Simulation summary

- CoFeP in P4/nmm: r²SCAN density ρ 7.20 g/cm3, formation energy with respect to competing phases 48 meV/atom, cohesive energy 4.64 eV/atom, N(EF) 0.37 per eV per atom
- TiCo2O5 in Cc: r2SCAN+rVV10 density ρ 5.53 g/cm3, formation energy with respect to competing phases 68 meV/atom, cohesive energy 5.71 eV/atom
- LiMgPdAs in P4/nmm, no spin: r²SCAN density ρ 5.62 g/cm3, cohesive energy 3.10 eV/atom, N(EF) 0.011 per eV per atom
- TaLuSrBaO6 in I-4: r²SCAN density ρ 7.88 g/cm3, formation energy with respect to competing phases 14 meV/atom, cohesive energy 6.79 eV/atom
- SnRhHfLi in F-43m: r²SCAN density ρ 10.28 g/cm3, formation energy with respect to competing phases -82 meV/atom, cohesive energy 4.93 eV/atom
- Cd in P-3m1: r²SCAN density ρ 8.10 g/cm3, formation energy with respect to competing phases 41 meV/atom, cohesive energy 1.03 eV/atom, N(EF) 0.31 per eV per atom [experimental value: Cd (P63/mmc): density 8.64 g/cm³ (given as specific gravity), cohesive energy 111.8 kJ/mol (enthalpy of atomisation)]
- Cu3TeS3Cl in R3m: r2SCAN+rVV10 density ρ 4.75 g/cm3, formation energy with respect to competing phases 19 meV/atom, cohesive energy 3.50 eV/atom
- Ba3TeS2 in P-3m1: r2SCAN+rVV10 density ρ 4.66 g/cm3, formation energy with respect to competing phases 27 meV/atom, cohesive energy 4.87 eV/atom
- Cs2NiI4 in Cmcm: r2SCAN+rVV10 density ρ 4.69 g/cm3, formation energy with respect to competing phases 34 meV/atom, cohesive energy 2.89 eV/atom
- Ni2Ta5Ge3 in C2/m: r²SCAN density ρ 13.32 g/cm3, formation energy with respect to competing phases 90 meV/atom, cohesive energy 6.40 eV/atom, N(EF) 0.56 per eV per atom
- VO2 in Imma, spin polarization neglected: r²SCAN density ρ 4.53 g/cm3, cohesive energy 5.97 eV/atom, N(EF) 0.442 per eV per atom [experimental value: VO2 (monoclinic, P21/c): cohesive energy 5.9241 eV per atom (0 K); VO2 (P21/c): density 4.65 g/cm³ (specific gravity)]
- CuMn2KSb2 in I4_1md: r²SCAN density ρ 5.13 g/cm3, formation energy with respect to competing phases 67 meV/atom, cohesive energy 3.01 eV/atom
- CuBaO2 in Cmcm: r²SCAN density ρ 5.97 g/cm3, formation energy with respect to competing phases 21 meV/atom, cohesive energy 4.75 eV/atom
- LaH3 in P6_3cm: r²SCAN density ρ 4.83 g/cm3, formation energy with respect to competing phases -34 meV/atom, cohesive energy 3.42 eV/atom [experimental value: LaH3 (face-centred cubic, Fm-3m): density 5.36 g/cm³]
- MgScSi in Cmcm: r²SCAN density ρ 2.69 g/cm3, cohesive energy 3.93 eV/atom, N(EF) 0.46 per eV per atom
- Sr2Ni3F12 in R-3: r2SCAN+U density ρ 4.33 g/cm3, formation energy with respect to competing phases 15 meV/atom
- CrF3 in R-3c: r2SCAN+U density ρ 3.90 g/cm3 [experimental value: density 3.8 g/cm³ (288 to 298 K)]
- Fe2LiNaTe4 in I-42m: r2SCAN+rVV10 density ρ 4.41 g/cm3, formation energy with respect to competing phases 130 meV/atom, cohesive energy 3.20 eV/atom
- TlCsF4 in P4/mmm: r2SCAN+rVV10 density ρ 5.40 g/cm3, formation energy with respect to competing phases 61 meV/atom, cohesive energy 3.50 eV/atom [experimental value: TlCsF4 (Pca21): density 5.86 g/cm³ (X-ray)]
- AlNiY2 in Amm2: r²SCAN density ρ 4.80 g/cm3, cohesive energy 4.48 eV/atom, N(EF) 0.91 per eV per atom
- L11 CuPt: r²SCAN density ρ 15.77 g/cm3, cohesive energy 4.97 eV/atom, N(EF) 0.38 per eV per atom [experimental value: CuPt (hongshiite, R-3m): density 15.75 g/cm³]
- Co2MnB in Fm-3m: PBE density ρ 7.93 g/cm3, formation energy with respect to competing phases 298 meV/atom, cohesive energy 5.00 eV/atom, N(EF) 0.41 per eV per atom
- PrLi2Sb2 in P-3m1: r2SCAN+rVV10 density ρ 4.91 g/cm3, formation energy with respect to competing phases 149 meV/atom, N(EF) 0.55 per eV per atom
- RbK2As7 in P-1: r2SCAN+rVV10 density ρ 3.54 g/cm3, cohesive energy 2.85 eV/atom
- V2La2Sr5O11 in I4/mmm: r2SCAN+U density ρ 5.52 g/cm3, formation energy with respect to competing phases 28 meV/atom
- LaAl2B3O9 in P321: r²SCAN density ρ 4.23 g/cm3, formation energy with respect to competing phases 35 meV/atom, cohesive energy 6.75 eV/atom
- CdPtSc in Cmcm: r²SCAN density ρ 10.34 g/cm3, cohesive energy 4.48 eV/atom, N(EF) 0.59 per eV per atom
- NiNd2KO5 in P2_1/c: r2SCAN+U density ρ 6.04 g/cm3
- Mn2O5S in I4_1/amd: r2SCAN+U+rVV10 density ρ 3.78 g/cm3, formation energy with respect to competing phases 61 meV/atom
- FeRbOF2 in Ima2: r2SCAN+U density ρ 4.64 g/cm3
- Gd2SBr2 in R-3m: r2SCAN+rVV10 density ρ 6.35 g/cm3, formation energy with respect to competing phases -15 meV/atom, cohesive energy 5.05 eV/atom
- Ni3Li5N3 in P-62m: r²SCAN density ρ 3.36 g/cm3, formation energy with respect to competing phases -45 meV/atom, cohesive energy 3.70 eV/atom, N(EF) 0.30 per eV per atom